Crystal, Space group, System, Theory, Remark, Result
Ir3Co, I4/mmm, +2% uniaxial strain parallel to [001], PBEsol+DMFT, -, maximum long-time d-shell magnetic moment in the paramagnetic phase 0.484 μ_B; largest instantaneous d-shell moment m_inst 1.566 μ_B; quasiparticle mass enhancement 1/Z 1.345
TiCu5, F-43m, +0.5% uniaxial strain parallel to [110], EAM (force field), -, total energy per atom referenced to zero strain 0.141 meV per atom; σ_uniaxial (tensile > 0) 0.636 GPa
Ta2Co3NiSi4, P-4m2, keeping the Hf2Co3NiSi4 lattice, DFT-LDA, -, mean density of states in a window of roughly ±0.2 eV centred on EF 0.644 states/eV per atom; spin polarisation of the electronic states near the Fermi level -3.64 %; maximum site-projected spin moment 0.365 μ_B; MAE per atom (> 0 for easy axis) 0.017 meV per atom; magnetocrystalline anisotropy energy per unit volume (positive values favor an easy axis) 0.212 MJ/m³; element-resolved orbital moment for the most magnetic element 0.013 μ_B
Mo3InC2, P63/mmc, -, TPSS, doubtful: it includes the strain energy of another functional's geometry, ΔEf -0.01 eV atom⁻¹
NiAu3InBi, P3m1, -, DFT (PBEsol), doubtful: it relaxed to a cell whose proportions differ from the given one's by over 8%, ΔEf 0.05 eV atom⁻¹
V6AlGa, P-4m2, biaxially strained by -1% in the (001) plane, PET-OMat-S (machine-learned potential), -, volume 13.7 Å³ per atom
Cu2Ge2PBi3, C2, keeping the Cu2Sn2PBi3 lattice, HSE06 hybrid DFT, -, calculated band-gap energy 0.00 eV
Ag3Au5Al6, Amm2, under 5 GPa, r2SCAN meta-GGA, -, volume 15.8 Å³ per atom
CuCoSnS4, Imma, -, PBEsol+DMFT, -, maximum long-time d-shell magnetic moment in the paramagnetic phase 0.035 μ_B; largest instantaneous d-shell moment m_inst 1.291 μ_B
CaPt2Au4, I4/mmm, -, HSE06 hybrid DFT, -, calculated band-gap energy 0.00 eV
lithium ruthenate, C2/c, "C2 ordering, 56% unlike pairs", MACE-MPA-0 (machine-learned potential), -, volume 9.2 Å³ per atom
Co4Ni3Ru, P2/m, -, MACE-MPA-0 (machine-learned potential), -, ΔEf 0.09 eV atom⁻¹